First-principles data

r2SCAN predicts that Pd7SnSb2 (space group P2_1/m, no. 11) has a total magnetic moment per atom of 0.00 μB per atom.
r2SCAN gives Mn3CoRu2As3 (space group Amm2, no. 38) a total magnetic moment per atom of 1.28 μB per atom.
r2SCAN predicts that SrCu2S2 (space group I41/amd) has a total magnetic moment per atom of 0.00 μB per atom.
r2SCAN predicts that CdAlBiTe (space group Pmm2, no. 25) has a total magnetic moment per atom of 0.00 μB per atom.
r2SCAN gives Cr3Te4 (space group C2/m, no. 12) a total magnetic moment per atom of 1.43 μB per atom. In the lab, it shows a saturation moment per atom of 0.986 μB (monoclinic).
r2SCANh predicts that Ag7CuGa8Se8S8 (space group P1, no. 1) has a total magnetic moment per atom of 0.00 μB per atom.
r2SCAN gives Lu4MnS7 (space group Cm, no. 8) a total magnetic moment per atom of 0.00 μB per atom.
r2SCAN predicts that ordered Ge0.875Si0.125 (space group P-43m, no. 215) has a total magnetic moment per atom of 0.00 μB per atom.
r2SCAN gives LiSmS2 (space group R-3m) (remark: 4f moments left out) a total magnetic moment per atom of 0.00 μB per atom.
r2SCAN predicts that Si2Te (space group I4/mmm, no. 139) has a total magnetic moment per atom of 0.00 μB per atom.
HSE06 gives La2Mn6Rh7RuO24 (space group R-3, no. 148) (remark: the magnetic order is undecided) a total magnetic moment per atom of 0.03 μB per atom.
r2SCAN gives UWC2 (space group Pnma, no. 62) a total magnetic moment per atom of 0.00 μB per atom.
r2SCAN+rVV10 predicts that NaInO2 (space group R-3m, no. 166) has a total magnetic moment per atom of 0.00 μB per atom.
r2SCAN+U predicts that Ti2V2O7 (space group C2/m, no. 12) has a total magnetic moment per atom of 0.00 μB per atom.
r2SCAN0 gives BaHfSi3O9 (space group P-6c2) a total magnetic moment per atom of 0.00 μB per atom.
r2SCAN predicts that Ti7Nb8PdC16 (space group P-1, no. 2) has a total magnetic moment per atom of 0.00 μB per atom.
r2SCAN predicts that LaAu (space group Pnma, no. 62) has a total magnetic moment per atom of 0.00 μB per atom.
r2SCAN gives Ca7Ce8Re8InH48 (space group F-43m, no. 216) (remark: the magnetic order is undecided) a total magnetic moment per atom of 0.07 μB per atom.
r2SCAN gives W10O29 (space group P2/m) a total magnetic moment per atom of 0.00 μB per atom.
r2SCAN predicts that Mg4HfN4 (space group Cmcm, no. 63) has a total magnetic moment per atom of 0.00 μB per atom.
r2SCAN predicts that Pr6GeN4 (space group Cmcm, no. 63) (remark: 4f moments left out; the magnetic order is undecided) has a total magnetic moment per atom of 0.09 μB per atom.
r2SCAN+rVV10 gives Tb3Si2S8I (space group C2/c) (remark: 4f moments left out) a total magnetic moment per atom of 0.00 μB per atom.
r2SCAN predicts that Ta24W7Fe (space group Fm-3m, no. 225) has a total magnetic moment per atom of 0.00 μB per atom.
r2SCAN+rVV10 gives Ca3SiO (space group Pnma, no. 62) a total magnetic moment per atom of 0.00 μB per atom.